DFT results

We ran hybrid DFT (HSE06) on interstitial H near the interface of nitrided SiO2 on 4H-SiC(11-20) (1.5 Å into the 4H-SiC from interface 2, bonded to 1 N at charge +1, bonded to 2 Si at charge -1) (remark: one site in one model; a metastable level; its depth differs with its charge; this method missed its lab check) and found that its transition level above valence band of 4H-SiC (0/-1) is 2.06 eV, its transition level below conduction band of 4H-SiC (0/-1) is 1.08 eV, its transition level above valence band of amorphous SiO2 (0/-1) is 4.65 eV and its transition level below conduction band of amorphous SiO2 (0/-1) is 2.82 eV.